Compound & Space group & System & Functional & Remark & Local magnetic moment on the Ru atom in charge state -1, within its PAW sphere [μB] \\
\hline
ordered Mg₀.₅Zn₀.₅Se & P-4m2 & Ru atom occupying a Zn lattice site (RuZn), an ordered alloy & r2SCAN+rVV10 & the spin is unsure & 2.30 \\